At the r2SCAN-D4//ωB97X-D3(BJ) level, the reactant complex of the gas-phase ligand exchange GaF3 + SiCl4 → GaClF2 + SiCl3F (singlet) (remark: not checked against measurements) shows a relative enthalpy at 298 K (vs. separated reactants) of -42.2 kJ mol⁻¹.

At the ωB97M-V//ωB97X-D3(BJ) level, the entrance-channel complex of the gas-phase abstraction V(N(CH₃)₂)4 + CH₃ ⟶ V(CH₃NCH₂)(N(CH₃)₂)3 + CH₄ (triplet) (remark: not checked against measurements) shows a relative enthalpy at 298 K (vs. separated reactants) of -5.6 kJ mol⁻¹.